First-principles data

When neutral Vac(Hf) (site 1 of 2) in Hf₂Si₃C₅ (P3m1, No. 156) (30-atom cell, μ_i = μ_i(pure element)) is calculated with DFT (PBEsol), the formation energy is 7.80 eV.

When neutral Ru(Nb) in NbRu₃Al₂ (Cmmm, No. 65) (24-atom cell, μ_i = μ_i(pure element)) is calculated with rev-vdW-DF2 (remark: doubtful: it includes the strain energy of another functional's geometry), the formation energy is 2.04 eV.

When neutral Sb(Ni) in La₂NiZnSb₄ (P4̄m2, No. 115) (32-atom cell, μ_i = μ_i(pure element)) is calculated with DFT (PBE), the formation energy is 2.24 eV.

We ran DFT (PBEsol) on a neutral Nb vacancy in NbMoCN (P3m1) (36-atom cell, from the pure elements) and found that its formation energy is 2.38 eV.

When neutral Cuᵢ in GaAl₂PAs₂ (P3m1, No. 156) (24-atom cell, μ_i = μ_i(pure element)) is calculated with MACE-MPA-0 (machine-learned potential), the formation energy is 1.22 eV.

When neutral Vac(O) (3-fold site) in BaPbZr₂O₆ (Amm2, No. 38) (30-atom cell, μ_i = μ_i(pure element)) is calculated with DFT (PBEsol), the formation energy is 5.07 eV.

When a neutral Li interstitial in SnO2 (I4/m) (36-atom cell, O-rich) is calculated with r²SCAN+D3(BJ) (remark: doubtful: it includes the strain energy of another functional's geometry), the formation energy is -2.11 eV.

When neutral Vac(O) (site 4 of 5) in LaP₃O₉ (C222₁, No. 20) (26-atom cell, μ_i = μ_i(pure element)) is calculated with PBEsol+D3(BJ) (remark: doubtful: it includes the strain energy of another functional's geometry), the formation energy is 4.32 eV.

When neutral Cl(Br) in ordered LiCl₀.₇₅Br₀.₂₅ (R3̄m, No. 166) (32-atom cell, μ_i = μ_i(pure element)) is calculated with PBE+D3 (remark: doubtful: it includes the strain energy of another functional's geometry), the formation energy is -0.40 eV.

We ran DFT (PBE) on a neutral Se vacancy (next to 3 W) in WMoSe4 (P-6m2) (24-atom cell, from the pure elements) (remark: doubtful: it includes the strain energy of another functional's geometry) and found that its formation energy is 2.66 eV.

We ran r²SCAN+rVV10 on neutral Vac(N) in cubic BN (B-rich limit, 32-atom supercell) and found that its formation energy is 5.76 eV.

We ran MS2 on neutral C(Mo) in MoSiC₂ (R3m, No. 160) (28-atom cell, μ_i = μ_i(pure element)) (remark: doubtful: it includes the strain energy of another functional's geometry) and found that its formation energy is 1.63 eV.